Simulation summary

crystal; space group; method; SOC-included electronic gap at the HSE06 level [eV]; E_inv (HSE06, negative for inverted bands) [eV]
BaAuSb; P6₃/mmc; HSE06 with spin-orbit coupling; 0.00; -0.45
antifluorite Mg₂Pb; -; HSE06 with spin-orbit coupling; 0.00; 0.14